First-principles data

The (110) surface of HfZr3N4 (P4/mmm) (4.5 Å film) was studied in DFT-r2SCAN, where its surface energy γ equals 1.6 J m-2.
Within DFT-PBEsol, the intermetallic NbMo6(10-10) surface (R-3, No. 148) (10.2 Å film) is found to have a surface energy γ of 3.2 J m-2.
Within MACE-MPA-0 (machine-learned potential), the intermetallic ScZnIn(11-20) surface (P6_3mc, No. 186) (4.5 Å film) is found to have a surface energy γ of 0.9 J m-2.
the intermetallic Ca8RhAg2(100) surface (C2/m, No. 12) (8.7 Å film) was studied in PET-OMat-S (machine-learned potential), where its surface energy γ equals 0.5 J m-2.
the intermetallic Pd2Au2Al(110) surface (I4/mmm, No. 139) (8.2 Å film) was studied in SevenNet-0 (machine-learned potential), where its surface energy γ equals 1.1 J m-2.
the intermetallic LuPb2(100) surface (I4/mmm, No. 139) (7.7 Å film) was studied in r²SCAN+SOC, where its surface energy γ equals 0.8 J m-2.
The (100) surface of PbTe2 (I4/mcm) (13.8 Å film) was studied in DFT-PBEsol, where its surface energy γ equals 0.3 J m-2.
Within PET-OMat-S (machine-learned potential), the intermetallic Co7Ni2(11-20) surface (P-31m, No. 162) (8.5 Å film) is found to have a surface energy γ of 2.5 J m-2.
A (10-10)-oriented surface of cobalt aluminum silicide Co2AlSi2 (P-3m1, No. 164) (6.7 Å film) was studied in DFT-HSE06 (remark: doubtful: it includes the strain energy of another functional's geometry), where its surface energy γ equals 2.5 J m-2.
Within DFT-r2SCAN, the Mg3BN3(110) surface (P4/mmm, No. 123) (4.4 Å film) is found to have a surface energy γ of 0.8 J m-2.
Within PET-MAD-S 1.6 (machine-learned potential), the intermetallic Pd4Cu5(001) surface (Immm, No. 71) (10.6 Å film) is found to have a surface energy γ of 1.7 J m-2.
The (10-10) surface of MnAl6Si2 (P-62m) (11.8 Å film) was studied in HSE12s (remark: doubtful: it includes the strain energy of another functional's geometry), where its surface energy γ equals 0.9 J m-2.
Within DFT-r2SCAN, the intermetallic IrCo5Al6(010) surface (Cmmm, No. 65) (12.1 Å film) is found to have a surface energy γ of 2.4 J m-2.
Within DFT (LDA), the (110) surface of Ti5Rh4Pt (P4/mmm) (4.1 Å film) (remark: doubtful: it includes the strain energy of another functional's geometry) is found to have a surface energy γ of 2.4 J m-2.
Within DFT-PBEsol, a (110)-oriented surface of molybdenum arsenide MoAs2 (C2/m, No. 12) (12.1 Å film) is found to have a surface energy γ of 1.3 J m-2.
The (010) surface of La2AlSi (Pmc21) (6.1 Å film) was studied in DFT (LDA) (remark: doubtful: it includes the strain energy of another functional's geometry), where its surface energy γ equals 1.2 J m-2.
the intermetallic La3Rh2In3(10-10) surface (P-62m, No. 189) (6.6 Å film) was studied in DFT-r2SCAN, where its surface energy γ equals 0.9 J m-2.
the KGeF2Cl(010) surface (P2_1/m, No. 11) (5.9 Å film) was studied in DFT-HSE06, where its surface energy γ equals 0.1 J m-2.
the Ag3PTe4(100) surface (Pmn2_1, No. 31) (17.3 Å film) was studied in DFT-r2SCAN, where its surface energy γ equals 0.2 J m-2.
the alpha-NaVO3(110) surface (13.8 Å film) was studied in r²SCAN+D3(BJ), where its surface energy γ equals 0.5 J m-2.
A (100)-oriented surface of yttrium platinum gallium germanide YPt2GaGe (P4/nmm, No. 129) (6.2 Å film) was studied in DFT-r2SCAN, where its surface energy γ equals 1.3 J m-2.
The (010) surface of FePdSb4 (P21/c) (12.7 Å film) was studied in DFT-r2SCAN, where its surface energy γ equals 0.6 J m-2.
Within SG4, the (110) surface of Ta3In (P4/mmm) (9.6 Å film) is found to have a surface energy γ of 2.2 J m-2.
the intermetallic TiCo5(100) surface (Cmmm, No. 65) (3.5 Å film) was studied in optB88-vdW (remark: doubtful: it includes the strain energy of another functional's geometry), where its surface energy γ equals 2.9 J m-2.
Within DFT-HSE06, the YRu2CP(100) surface (Cmcm, No. 63) (5.6 Å film) (remark: doubtful: it includes the strain energy of another functional's geometry) is found to have a surface energy γ of 2.3 J m-2.
Within DFT-r2SCAN, the intermetallic HfNiAl(10-10) surface (P-62m, No. 189) (5.9 Å film) is found to have a surface energy γ of 2.5 J m-2.
A (110)-oriented surface of strontium mercury germanide Sr2HgGe (Fm-3m, No. 225) (8.2 Å film) was studied in r²SCAN+SOC, where its surface energy γ equals 0.7 J m-2.
Within TM, the InGaS2Se(010) surface (Cm, No. 8) (5.7 Å film) (remark: doubtful: it includes the strain energy of another functional's geometry) is found to have a surface energy γ of 0.5 J m-2.
Within DFT-r2SCAN, a (001)-oriented surface of yttrium copper phosphide YCu3P2 (C2/m, No. 12) (6.3 Å film) (remark: doubtful: it includes the strain energy of another functional's geometry) is found to have a surface energy γ of 0.9 J m-2.
Within r²SCAN+SOC, the intermetallic NbW3Mo8(010) surface (Cmmm, No. 65) (4.7 Å film) is found to have a surface energy γ of 3.9 J m-2.
A (110)-oriented surface of tin platinum germanide SnPtGe (F-43m, No. 216) (11.0 Å film) was studied in optB88-vdW, where its surface energy γ equals 0.7 J m-2.
The (100) surface of InAl8 (I4/mmm) (17.6 Å film) was studied in DFT-HSE06 (remark: doubtful: it includes the strain energy of another functional's geometry), where its surface energy γ equals 0.9 J m-2.